r²SCAN gives Cs4 F9 Na1 O3 Sn1 W1 (P3m1) a density of 5.01 g/cm³, an energy above competing phases of 1 meV/atom and a cohesive energy of 4.53 eV/atom. HSE06 predicts that EuBO3 (P21/m) has a computed least direct gap of 2.82 eV. r²SCAN predicts that Co1 Ge1 Lu1 O5 (Pbam) has a bulk modulus of 206 GPa. r2SCAN, against HSE06's band edges gives the copper interstitial (Cu$_\text{i}$) in Ca3 O9 Sc4 (C2/m) a defect's deepest level, from the nearer band edge of 1.27 eV. r2SCAN+rVV10 gives Bi1 Sb1 Sn1 Te1 (R3m) a computed least direct gap of 0.52 eV. r2SCAN+rVV10 gives Ga6 K2 Sb4 Sn7 (F$\bar{4}$3m) a volume of 31.7 Å³/atom. r2SCAN+D4 predicts that RhGe16F31 (P1) has a net moment of 0.00 μB/atom. r²SCAN gives B64 Cr1 Hf15 Mg16 (P6/mmm) a density of 6.75 g/cm³, an energy above competing phases of 32 meV/atom, a cohesive energy of 6.01 eV/atom and a states at Fermi level of 0.12 per eV per atom. r²SCAN predicts that Ba3 Ge13 Sr4 (P2$_1$/m) has a net moment of 0.00 μB/atom. r²SCAN predicts that Ca2 Cr1 O12 Tc2 (C2/c) has a volume of 13.9 Å³/atom. r²SCAN gives O5 Tl4 W1 (P4/n) a volume of 18.2 Å³/atom. r²SCAN gives a neutral nickel vacancy (V$_\text{Ni}$) in Mo2 Ni3 Pd3 W1 (Pmmn) (Ni-rich) a defect formation energy of 2.15 eV. r²SCAN gives Mg2Cu3Si-type Mn$_2$Co$_3$Ge a computed band gap of 0.00 eV. r²SCAN predicts that Ba2Sr3O(O2)4 (C2/m) has a density of 5.17 g/cm³, an energy above competing phases of 29 meV/atom and a cohesive energy of 4.69 eV/atom. r²SCAN gives Ga6As4O15 (P63mc) a computed least direct gap of 3.84 eV. r²SCAN gives a (312)-oriented Bi1 La2 O2 surface (Cmce) a surface energy of 0.72 J/m2. r²SCAN predicts that Y9Co8Al7 (Pm) has a volume of 19.0 Å³/atom. r²SCAN gives a (100)-oriented Nb1 Ni1 O6 Sr2 surface (I4/m) a surface energy of 1.29 J/m2. r2SCAN0 gives Ba7 Ca8 Li1 O16 (P1) a largest atomic moment of 0.85 μB and a magnetisation of 0.02 T. r²SCAN predicts that a (10$\bar{1}$)-oriented Sb2 Ta1 surface (C2/m) has a work function of 4.86 eV. r2SCAN+rVV10 gives C16 Hf16 Sb8 Ta4 Tl1 (P$\bar{3}$m1) an energy of formation of -0.85 eV/atom. HSEsol gives PbTi(BO3)2 (R-3) a net moment of 0.00 μB/atom. r²SCAN gives ordered In$_{0.25}$Ga$_{0.75}$N (Pmc2$_1$) an energy of formation of -0.47 eV/atom. r2SCAN+rVV10 predicts that HfTi2Fe6Si3 (Immm) has a volume of 11.6 Å³/atom. r²SCAN gives Hf1 Pt1 Si1 (Pnma) an energy of formation of -1.16 eV/atom. r²SCAN gives YZrNi2 (P21/m) a density of 6.79 g/cm³, a cohesive energy of 5.19 eV/atom and a states at Fermi level of 0.679 per eV per atom. HSE06 predicts that YAcSe3 (Cmcm) has a computed band gap of 1.38 eV. r²SCAN gives N5 Sc4 Zr1 (P6$_3$/mmc) a net moment of 0.00 μB/atom. r2SCAN+U gives Ba1 Bi1 F6 Rb1 (Cm) an energy of formation of -3.24 eV/atom. HSE06 predicts that Cl2 S1 Zn1 (C2) has a computed least direct gap of 4.17 eV. r²SCAN predicts that Ti$_2$O$_2$(SO$_4$)(OH)$_2$·2H$_2$O (C2/c) has an energy of formation of -1.76 eV/atom. r2SCAN+D4 predicts that Bi3 I2 Rh2 (R$\bar{3}$m) has an energy of formation of -0.07 eV/atom.